| Crystal | Case | Method | Remark | Segregation energy relative to the same defect in bulk MoSi2 (negative = favourable) [eV] |
|---|---|---|---|---|
| diffusion of the pair of substitutional Sn and a vacancy on Si sites along the coincidence interface of tetragonal MoSi2(110) with Ti-terminated TiN(111) | periodic interface cell with 4:9 surface cells, 0.1° between the lattices, TiN strain 0.9% × 0.6% | PBEsol | the same calculation in r2SCAN missed its lab check; an idealized interface; may be too low, as the bulk's cell is small | -1.71 |
| diffusion of the pair of substitutional Al and a vacancy on Si sites along the (114)[1-10] symmetric tilt grain boundary in C11b MoSi2 | - | r2SCAN | not checked against measurements | -2.42 |
| diffusion of the interstitial O along the coincidence interface of tetragonal MoSi2(110) with Ti(0001) | 4:9 surface cells in registry, relative rotation 0.1°, titanium strained by 2.8% and 2.5% | r2SCAN | this method missed its lab check; an idealized interface; the defect probably lies lower away from the interface | -5.87 |
| diffusion of the Si self-interstitial along the coincidence interface of tetragonal MoSi2(110) with Ta-terminated WC-type TaN(0001) | matched at 4:9 surface cells, rotated by 0.1°, TaN strained by 2.8% and 2.5% | r2SCAN | this method missed its lab check; an idealized interface | -1.94 |